a freestanding (010)-oriented monoclinic Hf₀.₅Zr₀.₅O₂ (P21/c) thin film with a thickness of 5 cation layers (Hf and Zr in alternate planes, bare) was studied in HSE06 on r²SCAN+rVV10 geometries (remark: not checked against measurements), where its surface energy (mean of both faces) equals 1.37 J/m^2, its relative energy ΔE referenced to monoclinic P21/c bulk equals 453.7 meV per cation and its size of the vacuum-level shift from one face to the other equals 0.01 eV.